Simulation summary

CaGa2SiN4 (space group I-42m, no. 121) / PBEsol / Debye temperature from elastic constants 564.6 K
silicon carbide (SiC) (space group Pnnm, no. 58) / PBEsol / Debye temperature from elastic constants 1064 K [expt.: SiC (3C, F-43m): Debye temperature = 1200 K (300 K)]
Sc2BiSe (space group R-3m) / PBEsol / Debye temperature from elastic constants 289.1 K
CaHOAt (space group C2/m, no. 12) / PBEsol / Debye temperature from elastic constants 164.4 K
AlNb4 (space group C2/m, no. 12) / PBEsol / Debye temperature from elastic constants 326.3 K
Cs4I3F (space group Pm-3m, no. 221) / PBEsol / Debye temperature from elastic constants 103.2 K
LaSrMgIn (space group F-43m, no. 216) / PBEsol / Debye temperature from elastic constants 219.5 K
Mg2AgInTe4 (space group I-42m) / PBEsol / Debye temperature from elastic constants 167.1 K